First-principles data

At the TM level, ordered Si₀.₃₇₅Ge₀.₆₂₅ (Cm) (remark: doubtful: it includes the strain energy of another functional's geometry) shows a mixing energy relative to Si and Ge in the P63/mmc structure of 12.73 meV per atom.